Calculated properties

With r²SCAN+rVV10, we obtain for face-centered cubic Pd(110) grown on orthorhombic MgTe2O5(010) a shortest distance across of 2.10 Å and an interface dipole of 0.0166 eV.

Calculations on face-centered cubic Al(111) grown on rosiaite-type PbSb2O6(10-11) with r²SCAN+rVV10 yield a shortest distance across of 1.81 Å and an interface dipole of -0.440 eV.

With r²SCAN+rVV10, we obtain for face-centered cubic Pd(111) grown on hexagonal MoSe2(0001) a shortest distance across of 2.48 Å and an interface dipole of 0.433 eV.

Calculations on post-perovskite CaPtO3(110) grown on SiO2(110) (I-42d), coincidence cell 2 with r²SCAN+rVV10 yield a shortest distance across of 1.64 Å and an interface dipole of -3.68 eV.

With r²SCAN+rVV10, we obtain for face-centered cubic Pt(110) grown on cubic Y2O3(110) a shortest distance across of 2.03 Å and an interface dipole of 2.94 eV.

With r²SCAN+rVV10, we obtain for Pnnm PtGe2(110) on P4/ncc Sr3SiO5(100) a shortest distance across of 1.81 Å and an interface dipole of 2.67 eV.

Calculations on face-centered cubic Au(100) grown on triclinic HfZrO4(110) [baddeleyite (110)] with r²SCAN+rVV10 yield a shortest distance across of 2.37 Å and an interface dipole of 0.902 eV.

With r²SCAN+rVV10, we obtain for hexagonal MoP(10-11) grown on α-Li2O(111), coincidence cell 2 a shortest distance across of 2.11 Å and an interface dipole of 2.68 eV.

Calculations on hexagonal C(0001) grown on cubic Ca3SnO(110) with r²SCAN+rVV10 yield a shortest distance across of 2.60 Å and an interface dipole of 1.78 eV.

With r²SCAN+rVV10, we obtain for monoclinic Ni3Sn4(20-1) grown on trigonal PtS2(0001) a shortest distance across of 2.19 Å and an interface dipole of -0.903 eV.

Calculations on cubic Ir(100) grown on monoclinic AlNbO4(20-1) with r²SCAN+rVV10 yield a shortest distance across of 2.07 Å and an interface dipole of 0.997 eV.

With r²SCAN+rVV10, we obtain for inverse perovskite Ti3AlN(100) grown on trirutile ZnSb2O6(100) a shortest distance across of 1.79 Å and an interface dipole of -2.12 eV.

With r²SCAN+rVV10, we obtain for R-3m PdCoO2(01-12) on F-43m InSb(100) a shortest distance across of 2.33 Å and an interface dipole of 0.764 eV.

Calculations on face-centered cubic Al(110) grown on cubic Mg3P2(110) with r²SCAN+rVV10 yield a shortest distance across of 2.35 Å and an interface dipole of 0.514 eV.

With r²SCAN+rVV10, we obtain for orthorhombic VB(010) grown on orthorhombic Ba2ZnAs2(010) a shortest distance across of 2.33 Å and an interface dipole of 2.04 eV.

With r²SCAN+rVV10, we obtain for orthorhombic PtSi(101) grown on cubic YNiBi(110) a shortest distance across of 2.33 Å and an interface dipole of 1.48 eV.

Calculations on face-centered cubic Al(100) grown on defect chalcopyrite ZnIn2Se4(100) with r²SCAN+rVV10 yield a shortest distance across of 2.42 Å and an interface dipole of -1.01 eV.

Calculations on face-centered cubic Pd(110) grown on orthorhombic GeSe(001), coincidence cell 3 with r²SCAN+rVV10 yield a shortest distance across of 2.40 Å and an interface dipole of 0.646 eV.

With r²SCAN+rVV10, we obtain for Fm-3m NiSi2(111) on C2/m Y2Si2O7(110) a shortest distance across of 1.74 Å and an interface dipole of 1.28 eV.

With r²SCAN+rVV10, we obtain for face-centered cubic Pd(100) grown on cubic spinel ZnAl2S4(100) a shortest distance across of 2.18 Å and an interface dipole of -0.505 eV.

Calculations on 3C-Ag(100) grown on tetragonal AgAlS2(101) with r²SCAN+rVV10 yield a shortest distance across of 2.59 Å and an interface dipole of -0.664 eV.

With r²SCAN+rVV10, we obtain for cubic ZrIr3(100) grown on tetragonal Cu2ZnSiTe4(001) a shortest distance across of 2.57 Å and an interface dipole of 0.300 eV.

Calculations on rock-salt NbN(100) grown on cubic BaO(100) with r²SCAN+rVV10 yield a shortest distance across of 2.02 Å and an interface dipole of 2.43 eV.

With r²SCAN+rVV10, we obtain for rhombohedral Sr2NBr(10-14) grown on trigonal SiO2(10-10) a shortest distance across of 1.57 Å.